Task: estimate the GGA-PBEsol result for NiCoAg5Fe3 (space group No. 6).
Answer: average distance from the Ag site to its 12 nearest neighbors 2.705 Å